Compound & Symmetry & System & Method & Remark & Result \\
\hline
OH-covered monoclinic HfO2(-111) (2.3 terminal OH nm⁻², 2.3 bridging OH nm⁻²) & - & gain peak (mostly the wag of CH2 bonded to C and Zn) in the infrared difference spectrum (after less before, reacting groups only, field normal to the surface, 20 cm-1 line width) of the step O-H* + ZnEt2 → O-ZnEt* + C2H6, cell area 1.3 nm² & r2SCAN+rVV10 & such values missed their lab check in r2SCAN+rVV10; the product may have lower forms & harmonic frequency ω 1180 cm⁻¹ \\
alpha-quartz SiO2 & P3221 & As on Si's site next to F on O's site, charge 0, C1 symmetry, local vibrational mode: the only one, mainly a stretch of Si-F, in a phonon gap & r²SCAN & its lab check passed, but had no case like this & harmonic frequency ω 946 cm⁻¹ \\
wurtzite gallium nitride & - & complex of Al at the Ga position and a F interstitial defect, charge +1, Cs symmetry, local vibrational mode: the 2nd highest of 7 & r²SCAN & may lie within the host's longitudinal optical band & harmonic frequency ω 778 cm⁻¹ \\
silicon-I & - & complex of an Al substitutional and an O interstitial defect, charge +1, C2v symmetry, local vibrational mode: the highest of 3, shared by the defect's O and Al & PBEsol at r2SCAN's lattice & - & harmonic wavenumber for a supercell of 64 lattice sites with single-k-point sampling 620 cm⁻¹ \\
(0001) surface of β-Si3N4 bearing 6.0 NH2 and 6.0 NH per square nanometer & - & band of the symmetric N-H stretch of weakly hydrogen-bonded NH2 bonded to Hf and Si (one mode per cell) at the reacting site after the step N-HfCl3* + NH3 → N-HfCl2(NH2)* + HCl (earlier: HfCl4 binds at N-H and loses Cl as HCl), cell area 1.5 nm² & rev-vdW-DF2 & such values missed their lab check in r2SCAN+rVV10; the product may have lower forms & harmonic frequency ω 3379 cm⁻¹ \\
hydroxylated m-ZrO2(-111) (4.5 μ-OH per nm²) & - & band of the bend of OH bonded to two Zr (the lower in wavenumber of 2 such; 2 modes per cell) at the reacting site after the step O-H* + HfCl4 → O-HfCl3* + HCl, cell area 1.3 nm² & rev-vdW-DF2 & such values missed their lab check in r2SCAN+rVV10; the product may have lower forms & intensity-weighted ⟨ν̃_harm⟩ 707 cm⁻¹ \\
alpha-Al2O3 & R-3c & Cl on O's site next to N on O's site, charge 0, C1 symmetry, local vibrational mode: the only one & RPBE at r2SCAN's lattice & its lab check passed, but had no case like this & harmonic frequency ω 929 cm⁻¹ \\
4H-SiC & P63mc & C on Si's site next to interstitial H, 4H polytype, charge +1, Cs symmetry, local vibrational mode: the 2nd highest of 6 & PBEsol at r2SCAN's lattice & may lie within the host's longitudinal optical band & harmonic wavenumber for a supercell of 96 lattice sites with single-k-point sampling 1014 cm⁻¹ \\
bare Ru(0001) & - & gain peak (mostly the scissor of NH2 bonded to two Ru) in the infrared difference spectrum (after less before, reacting groups only, field normal to the surface, 20 cm-1 line width) of the step NH3 → NH2* + H* (NH3 dissociates at a bond to H), 1.0 nm² cell & r2SCAN+rVV10 & such values missed their lab check in r2SCAN+rVV10; the product may have lower forms & harmonic frequency ω 1551 cm⁻¹ \\
clean Si0.5Ge0.5(001)-2×1 & - & band of the Si-Si stretch of SiH3 bonded to Si (mixed with the motion of the slab's own bonds; one mode per cell) at the reacting site after the step SiH4(g) → SiH3* + H* (at the two atoms of one dimer (bare Si and bare Si)), cell area 2.5 nm² & r2SCAN+rVV10 & the product may have lower forms & harmonic frequency ω 466 cm⁻¹ \\